Simulation summary

r2SCAN ΔSCF on HSE06 geometries gives an In atom (bonded to 5 O at 2.02 to 2.20 Å; 2.9 Å from the defect's centre; 1.1 Å into the amorphous In3GaZn2O8 from the interface) at interstitial O (charge 0; 1.0 Å into the amorphous HfO2 from the interface) in a stack of amorphous HfO<sub>2</sub> on an amorphous In<sub>3</sub>GaZn<sub>2</sub>O<sub>8</sub> substrate (remark: atoms' shifts narrowly missed their lab check; one small model of the interface) a ΔE<sub>B</sub>(In 3d) relative to the same atom in the defect-free system of -0.04 eV.
HSE06 ΔSCF on r2SCAN geometries gives an In atom (with a share of the trapped electrons; neighbours O at 2.11, 2.13 and 2.13 Å; nearest metal Ga at 2.63 Å; 1.46 Å from the defect) at an O vacancy (charge 0; the missing O was bonded to 2 In and 1 Ga; nearest metals In at 1.5 Å, Ga at 1.7 Å, Zn at 2.5 Å, In at 2.7 Å and Ga at 3.0 Å) in InGaZnO<sub>4</sub> (amorphous, low density, 4.75 g/cm³) (remark: not checked against measurements; a learned potential made the glass; includes a lasting rearrangement of the glass) a ΔBE(In 3d) relative to the In mean in the defect-free film of -0.10 eV.
LAK ΔSCF on r2SCAN geometries predicts that an In atom (neighbours O at 2.05, 2.11, 2.11, 2.13 and 2.28 Å; nearest metal Ga at 2.84 Å; 2.27 Å from the defect) at an O vacancy (charge +2; the missing O was bonded to 1 In, 2 Ga and 1 Zn; nearest metals In at 2.3 Å, Ga at 2.3 Å, Ga at 2.4 Å, Zn at 2.9 Å and Ga at 3.0 Å) in amorphous indium gallium zinc oxide with an atomic ratio of In:Ga:Zn = 3:2:1 (remark: not checked against measurements; a learned potential made the glass; without the cell's charged background, about 0.2 eV higher per unit of positive charge) has a ΔBE(In 3d) relative to the In mean in the defect-free film of 0.49 eV.
HSE06 ΔSCF on r2SCAN geometries gives an In atom (with a share of the trapped electrons; neighbours O at 2.06, 2.20, 2.27 and 2.40 Å; nearest metal Zn at 2.57 Å; 1.93 Å from the defect) at an O vacancy (charge 0; the missing O was bonded to 2 In and 2 Zn; nearest metals Zn at 1.5 Å, In at 1.9 Å, In at 2.3 Å, Zn at 2.3 Å and Zn at 3.5 Å) in amorphous indium gallium zinc oxide with an atomic ratio of In:Ga:Zn = 3:1:1 (remark: not checked against measurements; a learned potential made the glass; it may ionize in a larger cell) a ΔBE(In 3d) relative to the In mean in the defect-free film of -0.56 eV.